## a-SiOCN (11 at.% H, Si40O40N18C10H14 supercell), reaction Si-O + HF → Si-F + H-O of one molecule with one Si-O bond, avg. over 3 typical bond sites
rev-vdW-DF2 on r2SCAN+rVV10 geometries results
remark: barely checked against measurements; the glass is a bond-switching model; probably about 0.2 eV too low, to judge by coupled cluster on molecules; at some sites the attacked bond doesn't fully break; at some sites a higher saddle may lie on the way
saddle-point energy (isolated molecule + pristine glass taken as zero): 1.17 eV
energy barrier relative to the most stable pre-reaction complex at the bond: 1.70 eV